Calculated properties

slab model of the orthorhombic Pca21 HfO2 (110) surface (free-standing, 8 cation layers), polar axis ∥ c, biaxial strain ε = -1.5%, uncapped | HSE06 on r2SCAN+rVV10 geometries (remark: not checked against measurements; the k-mesh can miss a band edge) | two-surface average ionization energy (IE) 6.37 eV | E_vac − E_CBM averaged over both faces 1.40 eV | computed VBM–CBM gap (counting any surface states) 4.97 eV
substrate-free Hf0.5Zr0.5O2 film 6 cation layers thick, cut parallel to the (001) plane of the monoclinic P21/c crystal, Hf and Zr occupying alternate planes, -1.5% equibiaxial strain, adsorbate-free | one-shot HSE06 on r2SCAN+rVV10 orbitals and geometries (remark: this method missed its lab check; the k-mesh can miss a band edge) | ionisation potential from the bulk valence band maximum at the higher-vacuum-level face 8.62 eV | bulk-referenced ionization potential on the side with the lower vacuum level 8.50 eV
freestanding ZrO2 membrane with (101) faces and 10 cation layers, derived from the tetragonal P42/nmc polymorph, pristine surface, indexed using lattice parameters 3.6, 3.6 and 5.2 Å | one-shot HSE06 on r2SCAN+rVV10 orbitals and geometries (remark: this method missed its lab check; the k-mesh can miss a band edge) | IE from the bulk valence band edge (two-face mean) 8.27 eV